Simulation summary

compound & system & theory & remark & ΔE‡ relative to the adsorbed state [eV] & relative energy of the transition state, with the separated reactants as zero [eV] & E$_a$,rev (from the adsorbed products) [eV] & E$_a$,overall (largest rise from any state to a later one, incl. desorption) [eV] \\
\hline
β-phase ZrF$_4$($\bar{1}$11) & ligand transfer F* + TiCl4 → Cl* + TiFCl3, which hands Cl to a top Zr atom (originally bonded to 6 F), 1.80 nm² supercell & HSE06-D3(BJ)//r2SCAN+rVV10 & r2SCAN+rVV10 missed its lab check on barriers; a higher saddle may lie on the way & 0.32 & -0.29 & 0.35 & 0.70 \\